First-principles data

Crystal  Case  Theory  Remark  Result
Ir(111), with a quarter layer of O in fcc hollows (2×2)  As atom (bonded to 3 H, and to Ir of the surface) of intact adsorbed AsH3, coverage 0.98 per nm²  RPBE ΔSCF on r²SCAN+rVV10 geometries  not checked against measurements  arsenic 3d5/2 core-electron binding energy shift (ΔCEBE) from As bonded to 3 H in gaseous AsH3, after addition of the work function of the surface without adsorbate -0.94 eV
bare Ge(100) in the p(2×2) buckled-dimer reconstruction  As atom (in AsH2; bonded to 2 H, and to Ge of the surface) of reacted AsH3 (split into AsH2 (on Ge) and H (on Ge)), surface concentration Γ = 0.78 nm⁻²  PBEsol ΔSCF on r²SCAN+rVV10 geometries  not checked against measurements; other products may be lower  As 3d5/2 XPS peak shift in binding energy, referenced to As with 3 bonded H neighbours in AsH3 vapour -2.86 eV
gaseous (tert-butyl)arsine (AsH2(tBu))  As atom (bonded to 2 H and C), isolated, in vacuum  RPBE ΔSCF on r²SCAN+rVV10 geometries  its lab check passed, but lacked some of these elements  As 3d5/2 XPS peak shift in binding energy, referenced to As with 3 bonded H neighbours in AsH3 vapour -1.02 eV